{"formula": "phosphorus vacancy near the interface of HfO2 with the In-terminated (001) surface of InP", "case": "2.0 Å into the InP from interface 2, the lower cation-terminated (001) face of InP against HfO2, at a site bonded to 4 In", "xc": "hybrid DFT (HSE06)", "remark": "one site in one model; one charge is only metastable; the defect moves or rebonds away from this site; not converged with the cell's size; this method missed its lab check; includes rebonding", "optical (vertical) defect level for charge -2 → -3, referenced to the valence band edge of InP [eV]": 2.09, "lattice relaxation energy following the vertical -2 → -3 transition [eV]": 0.52, "optical (vertical) defect level for charge -3 → -2, referenced to the valence band edge of InP [eV]": 0.87, "lattice relaxation energy following the vertical -3 → -2 transition [eV]": 0.71, "ΔQ = (Σ m_i ΔR_i²)^½ between charge states -2 and -3 [amu^½ Å]": 27.1}